Nickel at the chromium position in NaCrSe<sub>2</sub> [P-3m1, no. 164] (substitution level 1/9) was studied in DFT-r2SCAN, where its lattice constant a equals 3.741 Å, its lattice constant c equals 6.830 Å, its mean distance from the doped site to its 6 nearest neighbours equals 2.531 Å and its change in volume per atom equals -0.551 %.